Calculated properties

- Cs2Ca2Zn2Te7 (C2/m): r²SCAN+rVV10 theoretical density 4.99 g cm⁻³, E_coh per atom 3.13 eV atom⁻¹
- K2PtCl6-type Tl2ZrCl6: r²SCAN+rVV10 theoretical density 4.85 g cm⁻³, E_hull (compound itself excluded from the hull) -81 meV atom⁻¹, E_coh per atom 3.88 eV atom⁻¹; vs experiment: density = 4.65 g/cm³
- ThO2 (Pnma): r2SCAN theoretical density 10.64 g cm⁻³, E_hull (compound itself excluded from the hull) 134 meV atom⁻¹, E_coh per atom 7.93 eV atom⁻¹; vs experiment: ThO2 (Fm-3m): cohesive energy = 8.022 eV per atom (heats of formation); ThO2 (fluorite, Fm-3m): density = 10 g/cm³ (theoretical density)
- LiBiTe2 (I41/amd): rev-vdW-DF2 theoretical density 6.57 g cm⁻³, E_hull (compound itself excluded from the hull) 42 meV atom⁻¹
- BaTeO3 (Pna21): r2SCAN theoretical density 5.60 g cm⁻³, E_hull (compound itself excluded from the hull) 38 meV atom⁻¹, E_coh per atom 4.62 eV atom⁻¹
- Ti2Nb12Cu (I4/mmm): r2SCAN theoretical density 8.09 g cm⁻³, E_hull (compound itself excluded from the hull) 16 meV atom⁻¹, E_coh per atom 6.01 eV atom⁻¹, density of states at the Fermi level 1.32 per eV per atom
- Hg2Ta3S6 (Amm2): r²SCAN+rVV10 theoretical density 7.46 g cm⁻³, E_hull (compound itself excluded from the hull) 35 meV atom⁻¹, E_coh per atom 5.05 eV atom⁻¹, density of states at the Fermi level 0.48 per eV per atom
- Sn3NBr3 (P-6): r²SCAN+rVV10 theoretical density 4.62 g cm⁻³, E_hull (compound itself excluded from the hull) 143 meV atom⁻¹, E_coh per atom 3.20 eV atom⁻¹
- Ca2H3Br (P-3m1): r²SCAN+rVV10 theoretical density 3.06 g cm⁻³, E_hull (compound itself excluded from the hull) 9 meV atom⁻¹, E_coh per atom 3.27 eV atom⁻¹
- InSnBr3 (R3c): r²SCAN+rVV10 theoretical density 4.65 g cm⁻³, E_hull (compound itself excluded from the hull) 48 meV atom⁻¹, E_coh per atom 2.87 eV atom⁻¹
- SrZnOTe (R3m): r2SCAN theoretical density 5.25 g cm⁻³, E_coh per atom 3.93 eV atom⁻¹
- Cs2SiOTe2 (P21/m): r2SCAN theoretical density 4.00 g cm⁻³, E_hull (compound itself excluded from the hull) 72 meV atom⁻¹, E_coh per atom 3.71 eV atom⁻¹
- LiBiO2 (P2/c): r2SCAN theoretical density 7.03 g cm⁻³, E_hull (compound itself excluded from the hull) -23 meV atom⁻¹, E_coh per atom 3.99 eV atom⁻¹
- YbMg4S5 (R-3m): r2SCAN theoretical density 3.86 g cm⁻³, E_hull (compound itself excluded from the hull) 30 meV atom⁻¹, E_coh per atom 4.17 eV atom⁻¹
- MgInGaS4 (I-4): r²SCAN+rVV10 theoretical density 3.46 g cm⁻³, E_hull (compound itself excluded from the hull) 39 meV atom⁻¹, E_coh per atom 3.86 eV atom⁻¹
- Ba4Ti3SnO12 (Cm), no spin: r²SCAN+rVV10 theoretical density 6.40 g cm⁻³, E_coh per atom 6.32 eV atom⁻¹
- BaAg2 (P6/mmm): r2SCAN theoretical density 6.55 g cm⁻³, E_coh per atom 2.88 eV atom⁻¹, density of states at the Fermi level 0.35 per eV per atom
- CaZnBr4 (I41/a): r²SCAN+rVV10 theoretical density 4.28 g cm⁻³, E_hull (compound itself excluded from the hull) 33 meV atom⁻¹, E_coh per atom 3.26 eV atom⁻¹
- MgZnSe2 (P-4m2): r²SCAN+rVV10 theoretical density 4.25 g cm⁻³, E_coh per atom 3.35 eV atom⁻¹
- NaLi2Cu2S3 (P-3m1): r²SCAN+rVV10 theoretical density 3.19 g cm⁻³, E_hull (compound itself excluded from the hull) 87 meV atom⁻¹, E_coh per atom 3.61 eV atom⁻¹, density of states at the Fermi level 0.30 per eV per atom
- ZnZrTe (P4/nmm): r²SCAN+rVV10 theoretical density 7.26 g cm⁻³, E_hull (compound itself excluded from the hull) 238 meV atom⁻¹, E_coh per atom 3.90 eV atom⁻¹, density of states at the Fermi level 0.83 per eV per atom
- Y2Os2I (P-6m2): r²SCAN+rVV10 theoretical density 8.65 g cm⁻³, E_hull (compound itself excluded from the hull) 89 meV atom⁻¹, E_coh per atom 6.06 eV atom⁻¹, density of states at the Fermi level 1.02 per eV per atom
- CdAs2 (Pna21): r²SCAN+D4 theoretical density 5.35 g cm⁻³, E_hull (compound itself excluded from the hull) 15 meV atom⁻¹; vs experiment: CdAs2 (tetragonal, I4122): density = 5.88 g/cm³
- quartz-type AlAsO4: r²SCAN+D4 theoretical density 3.42 g cm⁻³, E_hull (compound itself excluded from the hull) 23 meV atom⁻¹; vs experiment: density = 3.32 g/cm³ (alarsite)